Calculated properties

With HISS, we obtain for an O vacancy near the interface of nitrided SiO2 on 4H-SiC(11-20) (2.6 Å into the amorphous SiO2 from interface 1, at a site bonded to 2 Si) (remark: one site in one model; one charge is only metastable; its rebonding leaves an atom further out short of a bond; not converged with the cell's size; the same calculation in HSE06 missed its lab check) a (+2/0) charge transition level above the VBM of 4H-SiC of -0.01 eV.